Within PBEsol, a vanadium atom occupying a W lattice site in MoWO6 in P4mm, tetragonal (1/4 substitution) (remark: doubtful) is found to have a total spin moment per cell of 0.106 μB and a maximum site-projected spin moment of 0.008 μB. Within PBEsol, a neutral Al vacancy (next to 3 As and 1 P) in Ga2Al2P3As in R3m (32-atom cell) (remark: doubtful) is found to have a total spin moment per cell of 0.248 μB and a maximum site-projected spin moment of 0.062 μB. Sb substituting for Se in CdHgSSe in P3m1 (1 in 9) was studied in LDA (remark: doubtful: the moment doesn't fit the electron count, so bands are partly filled on this k-mesh), where its total spin moment per cell equals 0.502 μB and its maximum site-projected spin moment equals 0.204 μB. A neutral Ga-site vacancy (VGa) in gallium nitride (GaN) (36-atom supercell) was studied in vdW-DF-cx, where its total spin moment per cell equals 2.967 μB and its maximum site-projected spin moment equals 0.565 μB. A neutral Mg-site vacancy (VMg) in dolomite (MgCaC2O6) (40-atom supercell) was studied in LDA, where its total spin moment per cell equals 2 μB and its maximum site-projected spin moment equals 0.150 μB. Within r2SCAN, a neutral N vacancy in zinc-blende ScN in F-43m (32-atom cell) is found to have a total spin moment per cell of 0.999 μB and a maximum site-projected spin moment of 0.042 μB. Within PBEsol+D3, a neutral Au-on-S antisite (AuS) in gold(I) sulfide (Au2S) in Pn-3m, cubic (24-atom supercell) (remark: doubtful: the k-mesh, or the interpolation on it, may be too coarse) is found to have a total spin moment per cell of 1 μB and a maximum site-projected spin moment of 0.206 μB. Within PBEsol, neutral H in an interstitial position (H_i) in Si3Ge2Sn in P3m1, trigonal ((0001) biaxial strain ε = +1% (indexed on the ordered crystal's axes), 24 atoms per cell) (remark: doubtful) is found to have a total spin moment per cell of 0.208 μB and a maximum site-projected spin moment of 0.018 μB.